Calculated properties

Pt5Mg4Y (P4/mmm, tetragonal) by r2SCAN -> elastic stiffness constant C11 133 GPa, elastic stiffness constant C12 129 GPa, elastic stiffness constant C13 103 GPa, elastic stiffness constant C33 218 GPa, elastic stiffness constant C44 57.2 GPa, elastic stiffness constant C66 76.2 GPa
SnYTe3 (C2/m, monoclinic) by r²SCAN+rVV10 -> elastic stiffness constant C44 2.7 GPa, elastic stiffness constant C55 17.6 GPa, elastic stiffness constant C66 27.9 GPa, elastic stiffness constant C15 -2.9 GPa, elastic stiffness constant C25 -1.1 GPa, elastic stiffness constant C35 13.4 GPa
YbNdSe3 (Cmcm, orthorhombic) by r²SCAN+rVV10 -> elastic stiffness constant C44 22.2 GPa, elastic stiffness constant C55 27.9 GPa, elastic stiffness constant C66 30.1 GPa
beta-Ca2SiO4 (P21/c, monoclinic) by r2SCAN -> elastic stiffness constant C44 53.1 GPa, elastic stiffness constant C55 38.7 GPa, elastic stiffness constant C66 61.0 GPa, elastic stiffness constant C15 5.3 GPa, elastic stiffness constant C25 -2.2 GPa, elastic stiffness constant C35 10.3 GPa
Cu2TeSe3 (Cc) by r2SCAN -> elastic stiffness constant C46 -8.1 GPa
CuPt2Pd5 (Immm, orthorhombic) by r2SCAN -> elastic stiffness constant C44 84.5 GPa, elastic stiffness constant C55 85.3 GPa, elastic stiffness constant C66 41.6 GPa
AuOCl (R-3, rhombohedral) by r2SCAN -> elastic stiffness constant C15 -2.2 GPa
In4PtNiSr2 (Amm2, orthorhombic) by r2SCAN -> elastic stiffness constant C11 99.6 GPa, elastic stiffness constant C12 55.7 GPa, elastic stiffness constant C13 31.7 GPa, elastic stiffness constant C22 109 GPa, elastic stiffness constant C23 39.8 GPa, elastic stiffness constant C33 63.5 GPa